First-principles data

Calculations on a C atom (in C6H16HfN2; bonded to 3 H and N; one of 2 alike) of the adsorbed product of the step O-H* + O-Hf(NEtMe)3* → (O)2Hf(NEtMe)2* + HNEtMe (earlier: Hf(NEtMe)4 binds at O-H and loses NEtMe as HNEtMe) on am-SiO2 with a surface OH concentration of 4.1 per nm² (adsorption density 0.69 nm⁻²) with r2SCAN+rVV10 (remark: one small patch, and a learned potential made the glass; the surface is metastable, as it has a lower form; the product may have lower forms) yield a minimum bond distance r_min(C–H) of 1.09 Å, a largest bonded C–H distance of 1.10 Å, a C-N bond distance of 1.46 Å and a z − z(top heavy atom of the adsorbate-free surface) of -0.3 Å.

Calculations on a C atom (bonded to 2 H, C and Zn, and to Ti of the surface; one of 2 alike) of intact adsorbed ZnEt2 on bare, unpassivated (001) surface of the C54 polymorph of TiSi2 (adsorption density 0.64 nm⁻²) with r2SCAN+rVV10 (remark: the thin slab distorts; the surface is metastable, as it has a lower form) yield a minimum bond distance r_min(C–H) of 1.10 Å, a largest bonded C–H distance of 1.12 Å, a length of the C–C bond of 1.53 Å, a C-Zn bond distance of 2.04 Å, a length of the C-Ti bond to the substrate of 2.57 Å and a z − z(top heavy atom of the adsorbate-free surface) of 2.6 Å.